Q: What does transition-state theory on ωB97M-V//r2SCAN+rVV10 give for the etch step (*O)3Si(OH) + HF(g) → (*O)3SiF + H2O(g) (HF replacing OH) on a-SiO2, surface OH number density = 4.1 per nm² (initial d(Si–O) = 1.60, 1.63, 1.64, 1.64 Å at one Si site, 1.45 nm² supercell) (remark: r2SCAN+rVV10 missed its lab check on barriers; one patch of a glass that a learned potential made; one site of one small amorphous model; the surface is metastable, as it has a lower form)?
A: The log10 of the unimolecular rate constant in s⁻¹ at 25 °C, adsorbed state to transition state is -10.2, the log10 of the unimolecular rate constant in s⁻¹ at 250 °C, adsorbed state to transition state is -0.5 and the log10 of the unimolecular rate constant in s⁻¹ at 600 °C, adsorbed state to transition state is 4.6.

Q: What does transition-state theory on r2SCAN+rVV10 give for the reaction Si(SiH3)4(g) → Si(SiH3)3* + SiH3* (dissociative adsorption) at the two atoms of one dimer (bare Si and bare Si) on otherwise H-passivated Si(001)-(2 × 1) surface (in-plane supercell area of 2.36 nm²) (remark: this method missed its lab check on barriers)?
A: The common logarithm of the rate coefficient in s⁻¹ for reaction from the adsorbed state at T = 400 °C is 9.1, the common logarithm of the rate coefficient in s⁻¹ for reaction from the adsorbed state at T = 600 °C is 9.8, the common logarithm of the rate coefficient in s⁻¹ for reaction from the adsorbed state at T = 800 °C is 10.3 and the common logarithm of the rate coefficient in s⁻¹ for reaction from the adsorbed state at T = 1000 °C is 10.6.

Q: What does transition-state theory on r2SCAN+rVV10 give for the reaction AlCH3(g) + H* → AlH(CH3)* (insertion in a surface bond) at a surface N atom on H-covered AlN(000-1) (H on three top atoms in four, 1.00 nm² cell) (remark: not checked against measurements)?
A: The common logarithm of the rate coefficient in s⁻¹ for reaction from the adsorbed state at T = 1100 °C is 10.4, the common logarithm of the rate coefficient in s⁻¹ for reaction from the adsorbed state at T = 1350 °C is 10.8 and the common logarithm of the rate coefficient in s⁻¹ for reaction from the adsorbed state at T = 1600 °C is 11.2.

Task: estimate the transition-state theory on HSE06-D3(BJ)//r2SCAN+rVV10 result for the reaction PH* → P* + H* (decomposition of an adsorbed fragment; the group's H moves to a surface Ge atom that is two bonds from its site) bridging the two atoms of one dimer (Ge and Ge) on (001)-(2×1) surface of Ge, clean away from the reaction site (A = 2.56 nm² per surface cell) (remark: r2SCAN+rVV10 missed its lab check on barriers; other bonds change too; the surface rearranged as it relaxed).
Answer: log k (base 10, s⁻¹), 300 °C 2.0, log k (base 10, s⁻¹), 400 °C 3.7 and log k (base 10, s⁻¹), 500 °C 4.9